* NbTiSi2 in Pmn21: PET-MAD-S 1.6 (machine-learned potential) E_f -0.75 eV/atom
* Y3RhZn2 in P4/mmm: PBEsol E_f -0.51 eV/atom
* CaAl2Se4 in I-4: r2SCAN+D3(BJ) E_f -1.36 eV/atom
* CdPbTeO6 in P312: PBEsol E_f -1.01 eV/atom
* LaY2Cd3 in P-3m1: PBEsol E_f -0.34 eV/atom
* Ni2AuPb in Fm-3m: r²SCAN E_f 0.15 eV/atom
* SrCaAu2Al2 in P-3m1: BEEF-vdW E_f -0.56 eV/atom
* ZrTiPt in P4/nmm: AM05 E_f -0.69 eV/atom